First-principles data

| crystal | space group | functional | remark | result |
|---|---|---|---|---|
| Pd-Ni-Sn compound PdNiSn | P4/nmm | DFT (PBEsol) | doubtful: the cell is unstable against strain in DFT | elastic constant C11 175.6 GPa; elastic constant C12 138.0 GPa; elastic constant C13 131.1 GPa; elastic constant C33 225.7 GPa; elastic constant C44 -60.57 GPa |
| VRuCuZn | F-43m | DFT (PBEsol) | doubtful: the cell is unstable against strain in DFT | elastic constant C11 188.2 GPa; elastic constant C12 208.5 GPa; elastic constant C44 76.21 GPa |
| zinc carbide Zn2C | P63/mmc | PET-MAD-S 1.6 (machine-learned potential) | - | elastic constant C11 209.7 GPa; elastic constant C12 29.73 GPa; elastic constant C13 53.07 GPa; elastic constant C33 132.7 GPa; elastic constant C44 -6.52 GPa |
| CsBa2O6At | R-3 | PET-MAD-S 1.6 (machine-learned potential) | - | elastic constant C11 86.14 GPa; elastic constant C12 45.84 GPa; elastic constant C13 21.25 GPa; elastic constant C33 69.64 GPa; elastic constant C44 6.60 GPa |
| tantalum indium fluoride TaInF6 | Fm-3m | SevenNet-l3i5 (machine-learned potential) | - | elastic constant C11 38.96 GPa; elastic constant C12 7.92 GPa; elastic constant C44 0.13 GPa |
| gold copper antimonide AuCuSb | F-43m | PET-OMat-S (machine-learned potential) | - | elastic constant C11 75.20 GPa; elastic constant C12 88.92 GPa; elastic constant C44 -6.95 GPa |
| Ba-Ru-Sn compound BaRu2Sn | R-3m | MACE-MPA-0 (machine-learned potential) | - | elastic constant C11 121.1 GPa; elastic constant C12 137.4 GPa; elastic constant C13 22.55 GPa; elastic constant C33 102.2 GPa; elastic constant C44 19.09 GPa |
| strontium scandium oxide Sr2Sc2O5 | P4/mmm | MACE-MPA-0+D3(BJ) (machine-learned potential) | - | elastic constant C11 169.8 GPa; elastic constant C12 172.5 GPa; elastic constant C13 62.41 GPa; elastic constant C33 147.9 GPa; elastic constant C44 45.10 GPa |
| InB3P3As | P3m1 | PET-MAD-S 1.6 (machine-learned potential) | doubtful: the cell is unstable against strain in DFT | elastic constant C11 228.5 GPa; elastic constant C12 64.63 GPa; elastic constant C13 10.98 GPa; elastic constant C33 61.80 GPa; elastic constant C44 -13.73 GPa |
| Ba-Zn-Al compound Ba2ZnAl | R3m | PET-OMAD-S (machine-learned potential) | - | elastic constant C11 33.18 GPa; elastic constant C12 1.17 GPa; elastic constant C13 0.33 GPa; elastic constant C33 -0.79 GPa; elastic constant C44 -0.48 GPa |
| AgGeBi | P3m1 | PET-OMat-S (machine-learned potential) | - | elastic constant C11 59.09 GPa; elastic constant C12 80.08 GPa; elastic constant C13 44.70 GPa; elastic constant C33 59.63 GPa; elastic constant C44 9.09 GPa |
| gold indium copper antimonide Au2InCuSb2 | R3m | DFT (PBEsol) | doubtful: the cell is unstable against strain in DFT | elastic constant C11 70.45 GPa; elastic constant C12 118.6 GPa; elastic constant C13 80.19 GPa; elastic constant C33 89.26 GPa; elastic constant C44 -27.71 GPa |
| Sr2Zn2BiSbF2 | P4mm | DFT (PBEsol) | doubtful: the cell is unstable against strain in DFT | elastic constant C11 96.25 GPa; elastic constant C12 30.11 GPa; elastic constant C13 33.24 GPa; elastic constant C33 57.45 GPa; elastic constant C44 -10.43 GPa |
| Ag2PS4 | I-42m | PET-OMat-S (machine-learned potential) | - | elastic constant C11 13.82 GPa; elastic constant C12 60.90 GPa; elastic constant C13 35.54 GPa; elastic constant C33 24.61 GPa; elastic constant C44 3.71 GPa |
| LiTaSe2 | P-6m2 | PET-OMat-S+D3(BJ) (machine-learned potential) | - | elastic constant C11 153.4 GPa; elastic constant C12 43.13 GPa; elastic constant C13 40.68 GPa; elastic constant C33 140.0 GPa; elastic constant C44 -0.15 GPa |
| potassium calcium phosphide KCaP | P-62m | PET-MAD-S 1.6+D3(BJ) (machine-learned potential) | doubtful: the cell is unstable against strain in DFT | elastic constant C11 36.86 GPa; elastic constant C12 52.63 GPa; elastic constant C13 22.66 GPa; elastic constant C33 67.39 GPa; elastic constant C44 14.36 GPa |
| ZnTa2S6 | P42/mnm | DFT (PBEsol) | doubtful: the cell is unstable against strain in DFT | elastic constant C11 -921.2 GPa; elastic constant C12 1122 GPa; elastic constant C13 71.49 GPa; elastic constant C33 165.9 GPa; elastic constant C44 38.53 GPa |
| Li-Au-Cu compound Li2AuCu3 | P4/mmm | HSE06 hybrid DFT | doubtful: the cell is unstable against strain in DFT | elastic constant C11 40.69 GPa; elastic constant C12 79.09 GPa; elastic constant C13 54.42 GPa; elastic constant C33 109.8 GPa; elastic constant C44 28.26 GPa |
| LiICl2 | P63/mmc | PET-OMat-S (machine-learned potential) | doubtful: the cell is unstable against strain in DFT | elastic constant C11 19.22 GPa; elastic constant C12 10.87 GPa; elastic constant C13 11.52 GPa; elastic constant C33 85.15 GPa; elastic constant C44 -0.04 GPa |
| Rh-Ni-Cu compound Rh2NiCu4 | I4/mmm | DFT (PBEsol) | doubtful: the cell is unstable against strain in DFT | elastic constant C11 164.9 GPa; elastic constant C12 186.5 GPa; elastic constant C13 163.0 GPa; elastic constant C33 229.6 GPa; elastic constant C44 111.2 GPa |
| zinc molybdenum oxide Zn3MoO6 | R-3 | DFT (PBEsol) | doubtful: the cell is unstable against strain in DFT | elastic constant C11 191.5 GPa; elastic constant C12 161.5 GPa; elastic constant C13 110.7 GPa; elastic constant C33 161.4 GPa; elastic constant C44 39.03 GPa |
| MgGeN2 | R-3m | DFT (PBEsol) | doubtful: the cell is unstable against strain in DFT | elastic constant C11 126.1 GPa; elastic constant C12 43.55 GPa; elastic constant C13 47.24 GPa; elastic constant C33 325.3 GPa; elastic constant C44 -34.81 GPa |
| Sc-Hf-Nb compound ScHf3Nb2 | P-62m | MACE-MPA-0 (machine-learned potential) | doubtful: the cell is unstable against strain in DFT | elastic constant C11 99.51 GPa; elastic constant C12 147.8 GPa; elastic constant C13 85.48 GPa; elastic constant C33 180.9 GPa; elastic constant C44 30.00 GPa |
| RbCa4P2As | P4/mmm | DFT (PBEsol) | doubtful: the cell is unstable against strain in DFT | elastic constant C11 56.66 GPa; elastic constant C12 12.09 GPa; elastic constant C13 3.34 GPa; elastic constant C33 23.83 GPa; elastic constant C44 -5.61 GPa |